Simulation summary

Calculations on a (110) slab of Mg4La2PtAg (Amm2) (5.8 Å film) with SCAN+rVV10 yield a calculated electronic band gap of 0.00 eV.
Calculations on InAl3GaBP6 (Cm) with HSE yield a calculated electronic band gap of 1.55 eV.
With r²SCAN, we obtain for AgSnSiSe4 (C2) a calculated electronic band gap of 0.00 eV.
With DFT-LDA, we obtain for a (100) slab of Zn2Ge3O8 (C2/m) (14.4 Å film) a calculated electronic band gap of 2.40 eV.
Calculations on Ti4In2C (I41/amd) with HSE yield a calculated electronic band gap of 0.00 eV.
Calculations on the (010) surface of BeHgS2 (Pmn21) (15.3 Å film) with HISS yield a calculated electronic band gap of 2.53 eV.
With HSE06+D3(BJ), we obtain for a sheet of ZrV2Te6 (C2/m) (1 layer) a calculated electronic band gap of 0.00 eV.
With HSE, we obtain for a (110) slab of Sn2OFBr (Cmme) (7.7 Å film) a calculated electronic band gap of 2.62 eV.
Calculations on Ba2ZnAgPb2 (C2/m) with DFT-LDA yield a calculated electronic band gap of 0.00 eV.
With r²SCAN, we obtain for Hf3ZrPt4Al2Bi2 (C2) a calculated electronic band gap of 1.01 eV.
With HSE03, we obtain for a (110) slab of Ti2VSn (P4/mmm) (9.3 Å film) a calculated electronic band gap of 0.00 eV.
With DFT-LDA, we obtain for a film, in (11-20) orientation, of SrMgZn2Ge2 (about 9 Å thick (on the ordered crystal's own axes)) a calculated electronic band gap of 0.00 eV.
Calculations on a (110) slab of InP (indium phosphide) (10.4 Å film) with evGW0@r2SCAN yield a calculated electronic band gap of 2.09 eV. Measurements on bulk InP (cubic (-43m), F-43m) find a band gap of 1.35 eV.
With GGA-PBEsol, we obtain for Zr2IrPtGaAl (Amm2) (remark: doubtful: it relaxed to a cell whose proportions differ from the given one's by over 8%) a calculated electronic band gap of 0.00 eV.
Calculations on CaSn2Bi2 (R-3m) with HSE yield a calculated electronic band gap of 0.00 eV.
With GGA-PBEsol, we obtain for In6GaBi2 (C2/m) a calculated electronic band gap of 0.00 eV.
With HSE06+D3, we obtain for Lu3Sb3TeO12 (P1) a calculated electronic band gap of 3.29 eV.
Calculations on BaIrRhP2 (I-4m2) with PBEsol+DMFT yield a calculated electronic band gap of 0.00 eV.
Calculations on RbZnI3 (C2/m) with r²SCAN yield a calculated electronic band gap of 3.64 eV.
Calculations on the (110) surface of RuRhCo (I4mm) (9.3 Å film) with r²SCAN yield a calculated electronic band gap of 0.00 eV.
With HISS, we obtain for a (0001) slab of Nb3W (R-3m) (4.6 Å film) a calculated electronic band gap of 0.00 eV.
Calculations on the (11-20) surface of Mg2HgZnTe4 (P3m1) (4.5 Å film) with HSEsol yield a calculated electronic band gap of 3.11 eV.
Calculations on a (010) slab of CdHg4SSe4 (Imm2) (4.3 Å film) with HSE yield a calculated electronic band gap of 1.95 eV.
Calculations on V5Tl (Cmmm) with optB88-vdW yield a calculated electronic band gap of 0.00 eV.